{"formula": "titanium dioxide", "sg": "I4/m, #87", "xc": "a learned potential, on slabs that it relaxed and DFT didn't", "area-weighted surface energy of the Wulff shape (MLIP-relaxed slabs, no DFT relaxation) [J/m^2]": 0.87, "Wulff area fraction of the main facet family from slabs relaxed with a machine-learning potential but not with DFT [%]": 40, "equilibrium morphology flatness from MLFF-optimised slabs without DFT re-optimisation": 1, "equilibrium crystal shape (ECS) elongation from MLFF-relaxed slabs without DFT relaxation": 1.83, "equilibrium morphology sphericity (slabs optimised by ML potential, not by DFT)": 0.90}
{"formula": "Ba3Nb6O26Si4", "sg": "P-62m, #189", "xc": "a learned potential, on slabs that it relaxed and DFT didn't", "area-weighted surface energy of the Wulff shape (MLIP-relaxed slabs, no DFT relaxation) [J/m^2]": 1.42, "Wulff area fraction of the main facet family from slabs relaxed with a machine-learning potential but not with DFT [%]": 71, "equilibrium morphology flatness from MLFF-optimised slabs without DFT re-optimisation": 1.16, "equilibrium crystal shape (ECS) elongation from MLFF-relaxed slabs without DFT relaxation": 1, "equilibrium morphology sphericity (slabs optimised by ML potential, not by DFT)": 0.93}
{"formula": "CoFeLi4N2", "sg": "P-3m1, #164", "xc": "a learned potential, on slabs that it relaxed and DFT didn't", "area-weighted surface energy of the Wulff shape (MLIP-relaxed slabs, no DFT relaxation) [J/m^2]": 0.71, "Wulff area fraction of the main facet family from slabs relaxed with a machine-learning potential but not with DFT [%]": 78, "equilibrium morphology flatness from MLFF-optimised slabs without DFT re-optimisation": 1, "equilibrium crystal shape (ECS) elongation from MLFF-relaxed slabs without DFT relaxation": 2.72, "equilibrium morphology sphericity (slabs optimised by ML potential, not by DFT)": 0.81}
{"formula": "geikielite (MgTiO3)", "sg": "R-3", "xc": "a learned potential, on slabs that it relaxed and DFT didn't", "area-weighted surface energy of the Wulff shape (MLIP-relaxed slabs, no DFT relaxation) [J/m^2]": 1.41, "Wulff area fraction of the main facet family from slabs relaxed with a machine-learning potential but not with DFT [%]": 34, "equilibrium morphology flatness from MLFF-optimised slabs without DFT re-optimisation": 1.29, "equilibrium crystal shape (ECS) elongation from MLFF-relaxed slabs without DFT relaxation": 1, "equilibrium morphology sphericity (slabs optimised by ML potential, not by DFT)": 0.94}
{"formula": "AsCsS6", "sg": "Pmn21, #31", "xc": "a learned potential, on slabs that it relaxed and DFT didn't", "area-weighted surface energy of the Wulff shape (MLIP-relaxed slabs, no DFT relaxation) [J/m^2]": 0.17, "Wulff area fraction of the main facet family from slabs relaxed with a machine-learning potential but not with DFT [%]": 27, "equilibrium morphology flatness from MLFF-optimised slabs without DFT re-optimisation": 1.04, "equilibrium crystal shape (ECS) elongation from MLFF-relaxed slabs without DFT relaxation": 1.19, "equilibrium morphology sphericity (slabs optimised by ML potential, not by DFT)": 0.93}
{"formula": "B4Fe4Li", "sg": "P42/n, #86", "xc": "a learned potential, on slabs that it relaxed and DFT didn't", "area-weighted surface energy of the Wulff shape (MLIP-relaxed slabs, no DFT relaxation) [J/m^2]": 2.44, "Wulff area fraction of the main facet family from slabs relaxed with a machine-learning potential but not with DFT [%]": 18, "equilibrium morphology flatness from MLFF-optimised slabs without DFT re-optimisation": 1, "equilibrium crystal shape (ECS) elongation from MLFF-relaxed slabs without DFT relaxation": 1.42, "equilibrium morphology sphericity (slabs optimised by ML potential, not by DFT)": 0.95}
{"formula": "La3Nb3O11", "sg": "Pnnn, #48", "xc": "a learned potential, on slabs that it relaxed and DFT didn't", "area-weighted surface energy of the Wulff shape (MLIP-relaxed slabs, no DFT relaxation) [J/m^2]": 1.27, "Wulff area fraction of the main facet family from slabs relaxed with a machine-learning potential but not with DFT [%]": 26, "equilibrium morphology flatness from MLFF-optimised slabs without DFT re-optimisation": 1.06, "equilibrium crystal shape (ECS) elongation from MLFF-relaxed slabs without DFT relaxation": 1.01, "equilibrium morphology sphericity (slabs optimised by ML potential, not by DFT)": 0.96}
{"formula": "GaSn2Bi", "sg": "I-42d", "case": "face: (0 0 1)", "xc": "a learned potential, on slabs that it relaxed and DFT didn't", "area-weighted surface energy of the Wulff shape (MLIP-relaxed slabs, no DFT relaxation) [J/m^2]": 0.59, "Wulff area fraction of the main facet family from slabs relaxed with a machine-learning potential but not with DFT [%]": 57, "equilibrium morphology flatness from MLFF-optimised slabs without DFT re-optimisation": 1, "equilibrium crystal shape (ECS) elongation from MLFF-relaxed slabs without DFT relaxation": 1.01, "equilibrium morphology sphericity (slabs optimised by ML potential, not by DFT)": 0.95, "A({001})/A_total in the Wulff construction (slabs relaxed by MLIP only, not DFT) [%]": 9}